Calculated properties

r2SCAN on r2SCAN+rVV10 geometries predicts that a surface Cu atom (bonded to 9 Cu, and to C of the adsorbate; 0.1 Å above the adsorbate-free surface's top heavy atom; one of 2 alike) beside intact adsorbed CoCp(CO)2 on pristine copper (111) substrate (coverage 1.14 per nm²) has a ground-state partial charge on Cu from Bader analysis of 0.07 e, a Bader charge on core-ionised Cu, counting the hole's positive charge of 0.55 e and a difference between the highest and lowest initial-state Cu 2p3/2 shifts of like atoms of 0.07 eV.